Simulation summary

Tricarbonyl(trimethylenemethane)ruthenium adsorbed on a full inhibitor layer of (dimethylamino)dimethyl(octyl)silane (bound by SiMe2(nOct)(NMe2) + H* → SiC10H23* + C2H7N; 2.8 per nm²), less one molecule per cell, on amorphous SiO2 film surface with an areal OH density of 4.1/nm² (1.45 nm² periodic slab model) was studied in transition-state theory on optB88-vdW//r²SCAN+rVV10 (remark: not checked against measurements; one patch of a glass that a learned potential made; the reference layer relaxed to a lower form; the slab has a lower form; with estimated vibrations), where its Arrhenius parameter Ea of molecular desorption at 250 °C equals 0.84 eV, its log10 of the molecular desorption rate constant in s⁻¹ at 150 °C equals 7.6, its log10 of the molecular desorption rate constant in s⁻¹ at 250 °C equals 9.5 and its log10 of the molecular desorption rate constant in s⁻¹ at 350 °C equals 10.8.
Mo(C6H6)2 adsorbed on a full inhibitor layer of aniline (bound by aniline → C6H6N* + ½ H2; 2.7 per nm²), less one molecule per cell, on bare W(110) (1.48 nm² cell) was studied in transition-state theory on optB88-vdW//r²SCAN+rVV10 (remark: not checked against measurements; a structure isn't fully relaxed; with estimated vibrations), where its Arrhenius parameter Ea of molecular desorption at 250 °C equals 1.10 eV, its log10 of the molecular desorption rate constant in s⁻¹ at 150 °C equals 4.5, its log10 of the molecular desorption rate constant in s⁻¹ at 250 °C equals 7.0 and its log10 of the molecular desorption rate constant in s⁻¹ at 350 °C equals 8.7.
Tetrakis(ethylmethylamido)hafnium adsorbed on a full inhibitor layer of ethanol (bound by EtOH + OH* → C2H5O* + H2O; 5.9 per nm²), less one molecule per cell, on amorphous HfO2 film surface with an areal OH density of 6.7/nm² (1.19 nm² periodic slab model) was studied in transition-state theory on r²SCAN+rVV10 (remark: not checked against measurements; crowded by its periodic images; one patch of a glass that a learned potential made; with estimated vibrations), where its Arrhenius parameter Ea of molecular desorption at 250 °C equals 0.87 eV, its log10 of the pre-exponential factor for molecular desorption in s⁻¹ at 250 °C equals 20.4, its log10 of the molecular desorption rate constant in s⁻¹ at 150 °C equals 10.1 and its log10 of the molecular desorption rate constant in s⁻¹ at 250 °C equals 12.1.
Within transition-state theory on r²SCAN+rVV10, MoCl5 adsorbed on a full inhibitor layer of imidazole (bound by imidazole → C3H3N2* + ½ H2; 3.9 per nm²), less one molecule per cell, on clean TiN(100) (1.78 nm² periodic slab model) (remark: not checked against measurements; the inhibitors move aside, over an unknown barrier; with estimated vibrations) is found to have an Arrhenius parameter Ea of molecular desorption at 400 °C of 4.70 eV, a log10 of the pre-exponential factor for molecular desorption in s⁻¹ at 400 °C of 19.3, a log10 of the molecular desorption rate constant in s⁻¹ at 250 °C of -26.0, a log10 of the molecular desorption rate constant in s⁻¹ at 400 °C of -15.9 and a log10 of the molecular desorption rate constant in s⁻¹ at 550 °C of -9.5.
Si(NCO)4 adsorbed on a full inhibitor layer of (dimethylamino)trimethylsilane (bound by SiMe3(NMe2) → SiC5H14N* + ½ H2; 1.9 per nm²), less one molecule per cell, on bare Ru(0001) (1.57 nm² cell) was studied in transition-state theory on rev-vdW-DF2//r²SCAN+rVV10 (remark: not checked against measurements; with estimated vibrations), where its Arrhenius parameter Ea of molecular desorption at 250 °C equals 3.39 eV, its log10 of the molecular desorption rate constant in s⁻¹ at 150 °C equals -17.5, its log10 of the molecular desorption rate constant in s⁻¹ at 250 °C equals -9.7 and its log10 of the molecular desorption rate constant in s⁻¹ at 350 °C equals -4.5.